{"compound": "cubic NiAl", "space_group": "Pm3̄m, #221", "system": "dissolved Ag, rich conditions defined by equilibrium with the elemental solids or by vacancy formation energies falling to zero, other intermetallic or compound phases disregarded", "method": "r2SCAN", "remark": "this method missed its lab check", "equilibrium Ea for Al-vacancy-assisted diffusion from the ground-state site, Ni-rich [eV]": 3.00, "Al-rich equilibrium activation enthalpy of diffusion via V_Al, with its most stable site as the zero of energy [eV]": 4.95}
{"compound": "amorphous Al2O3 with 7.2 OH per nm²", "system": "Cl atom (bonded to Si; accepting an H bond from O; one of 2 alike) of intact adsorbed Si(nPr)Cl3, coverage 0.90 per nm²", "method": "r2SCAN ΔSCF on r2SCAN+rVV10 geometries", "remark": "its lab check passed, but had no case like this; one small patch, and a learned potential made the glass; the surface is metastable, as it has a lower form; at best metastable, as a reacted form is lower; a bond of the surface opens", "Cl 2p3/2 core-level binding energy (CLBE, from the surface's pre-adsorption vacuum level, aligned to one measured peak) [eV]": 203.54}
{"compound": "Si(111), with one F on each top Si atom", "system": "etch step (*Si)2SiF2 + F(g) → (*Si)SiF3 + *Si• (F• breaking the Si-Si back bond; once the site has reacted with 1 F2), 1.15 nm² cell", "method": "rev-vdW-DF2//r2SCAN+rVV10", "remark": "not checked against measurements; an adsorbed atom starts beneath the surface; the path was followed in a higher electronic state", "reaction energy ΔEr from the isolated reactants to the product [eV]": -4.36}
{"compound": "gas-phase silylation SiH2Cl2 + SiH2Cl2 → SiHCl2SiHCl2 + H2", "method": "CCSD(T)//ωB97X-D3(BJ)", "remark": "not checked against measurements", "ΔH‡ (298 K, singlet path, vs. separated reactants) [kJ/mol]": 288.3}